Q: What does r²SCAN+rVV10 give for orthorhombic BaCa2MgTe4 (space group Cmcm)?
A: The 5p orbital population per Ba atom (occupied states) is 6.0, the centroid of the occupied Ba 5p PDOS (E_VBM = 0) is -13.26 eV, the 5s orbital population per Te atom (occupied states) is 1.9, the centroid of the occupied Te 5s PDOS (E_VBM = 0) is -10.15 eV, the 5p orbital population per Te atom (occupied states) is 5.4 and the centroid of the occupied Te 5p PDOS (E_VBM = 0) is -1.69 eV.

Task: estimate the DFT (r2SCAN) result for monoclinic ordered In0.125Ga0.875N (space group Cm).
Answer: 4p orbital population per Ga atom (occupied states) 1.0, centroid of the occupied Ga 4p PDOS (E_VBM = 0) -3.36 eV, 2p orbital population per N atom (occupied states) 4.2 and centroid of the occupied N 2p PDOS (E_VBM = 0) -2.78 eV

Task: estimate the DFT (r2SCAN) result for rhombohedral La3Cu2Ga7 (space group R-3m).
Answer: 5d orbital population per La atom (occupied states) 2.3, lanthanum 5d band centre (filled states only, Fermi level at zero) -2.26 eV, 4f orbital population per La atom (occupied states) 0.2, lanthanum 4f band centre (filled states only, Fermi level at zero) -1.52 eV, 3d orbital population per Cu atom (occupied states) 9.7 and copper 3d band centre (filled states only, Fermi level at zero) -3.43 eV

Task: estimate the DFT (r2SCAN) result for cubic Y4MgCo (space group F-43m).
Answer: 4d orbital population per Y atom (occupied states) 2.2, yttrium 4d band centre (filled states only, Fermi level at zero) -1.20 eV, 3d orbital population per Co atom (occupied states) 8.0 and cobalt 3d band centre (filled states only, Fermi level at zero) -1.53 eV